DFT results

- Rb2MgCl2Br2(100) surface [#139], film thickness 7.5 Å: HSEsol calculated band gap 4.68 eV
- Pd4AuCu, (110) film, about 12 Å thick, with Ag for the outermost Au: hybrid DFT (HSE06) calculated band gap 0.00 eV
- Ag2CdI4(101) surface [#121], film thickness 11.3 Å: HISS calculated band gap 3.72 eV
- ZrTaSi, (001) film, about 7 Å thick (on the ordered crystal's own axes), with Ti for the outermost Zr: mBEEF calculated band gap 0.00 eV